Simulation summary

[GLLB-SC] Pb7O4(BO3)Br3 [C2/c], on the r2SCAN structure: theoretical least direct gap = 3.65 eV
[DFT (PBEsol)] Na2Ti2Sb2O [I4/mmm, #139] (remark: in its own antiferromagnetic order): net magnetic moment = 0.00 μB/atom